{"formula": "fluorite-type SnO2", "xc": "LDA", "remark": "doubtful: it includes the strain energy of another functional's geometry", "ΔE relative to Fd-3m [meV atom⁻¹]": -38.17}